W diffusion along the coincidence interface of Ru(0001) with Al-terminated α-Al2O3(0001), surface cell ratio 3:1, misorientation 30°, ε1 = -1.6% and ε2 = -1.6% in Al₂O₃; RPBE (remark: the same calculation in r2SCAN missed its lab check; an idealized interface; not relaxed in its magnetic state; the cell's two interfaces act on each other across the thin layer); activation energy for migration of the W–vacancy pair on Ru sites along [2-1-10]: 2.23 eV; activation energy for migration of the W–vacancy pair on Ru sites along [01-10]: 2.23 eV